First-principles data

AcPdPt2Ga2 in P-3m1 by r2SCAN meta-GGA → formation enthalpy -0.99 eV atom⁻¹
YMg2Ru in Cmcm by r2SCAN meta-GGA → yttrium 4d density of states at the Fermi energy per eV per yttrium atom 0.77, ruthenium 4d density of states at the Fermi energy per eV per ruthenium atom 0.76
Y₂TeS₂ in P-3m1 by r²SCAN + spin-orbit coupling → SOC-induced valence-band spin splitting 0.00 meV, k-linear spin-splitting coefficient of the valence band 0.00 eV Å, spin splitting Δ_CB 0.00 meV, linear spin-splitting coefficient of the conduction band 0.00 eV Å
SrAg₂AlSi in Imm2 by r2SCAN meta-GGA → Re(ε) at 633 nm 4.0, ε″(633 nm) 15
EuCd(OH)₂Cl₂ in P3m1 by r2SCAN meta-GGA → occupation n_5d per Eu atom 0.9, DOS-weighted average of E − E_F over occupied Eu 5d states -5.87 eV, occupation n_4f per Eu atom 6.9, DOS-weighted average of E − E_F over occupied Eu 4f states -0.25 eV, occupation n_4d per Cd atom 10, DOS-weighted average of E − E_F over occupied Cd 4d states -9.99 eV
PbTiO3 in P2/c by r2SCAN meta-GGA → occupation n_2p per O atom 4.9, DOS-weighted average of E − E_VBM over occupied O 2p states -2.58 eV
ordered HgI₀.₅Br₀.₅ in I4mm by r²SCAN + spin-orbit coupling → band gap E_g including spin-orbit coupling (r2SCAN) 1.77 eV
RbGdZnSe₃ in Cmcm by r²SCAN+rVV10 shifted to the HSE06 gap → long-wavelength index of refraction 2.32, electronic part of the relative permittivity (ε_el) 5.36, n(589 nm) 2.46, Δn (long-wavelength limit) 0.127, 589 nm birefringence 0.163, Abbe number 12